Task: estimate the r2SCAN result for tetragonal Ga2LaSn in P4/mmm, no. 123.
Answer: field gradient Vzz (La) -3.50 ×10²¹ V/m², field gradient's asymmetry (La) 0.00, quadrupole coupling size (La) 17.4 MHz, highest NQR line (La) 3.73 MHz, field gradient Vzz (Ga) 6.23 ×10²¹ V/m² and field gradient's asymmetry (Ga) 0.27

Task: estimate the r2SCAN result for rhombohedral Pd2Pt7Sr3 in R-3m, no. 166.
Answer: mean interband ε2 from 800 to 2500 nm 41

Q: What does HSE06 give for monoclinic CrCuP2S6 in P2_1/c, no. 14?
A: The calculated least direct gap is 2.32 eV.

Task: estimate the r2SCAN result for K3OsBr2F6 in C2/m.
Answer: sizes of spin moments (with spin-orbit coupling, Os) 1.37 μB

Q: What does r2SCAN give for monoclinic Cs6O7Ti2 in P2_1/c, no. 14?
A: The electrons per atom (filled shells, Cs 5p) is 5.9, the band centre from the valence band top (filled shells, Cs 5p) is -7.52 eV, the electrons per atom (filled shells, Ti 3d) is 2.2, the band centre from the valence band top (filled shells, Ti 3d) is -1.80 eV, the electrons per atom (filled shells, O 2p) is 5.1 and the band centre from the valence band top (filled shells, O 2p) is -1.18 eV.

Q: What does r2SCAN give for rhombohedral Am6O12Y in R-3, no. 148?
A: The electrons per atom (filled shells, O 2p) is 4.7 and the band centre from the Fermi level (filled shells, O 2p) is -3.65 eV.

Q: What does r2SCAN give for hexagonal BBaPt4 in P6/mmm, no. 191?
A: The electrons per atom (filled shells, Ba 5p) is 6.0, the band centre from the Fermi level (filled shells, Ba 5p) is -12.87 eV, the electrons per atom (filled shells, Pt 5d) is 9.0, the band centre from the Fermi level (filled shells, Pt 5d) is -3.08 eV, the electrons per atom (filled shells, B 2p) is 2.6 and the band centre from the Fermi level (filled shells, B 2p) is -5.01 eV.

Q: What does r2SCAN+rVV10 give for tetragonal CsSeTl in P4/nmm, no. 129?
A: The distance to the next valence band is 0.00 eV.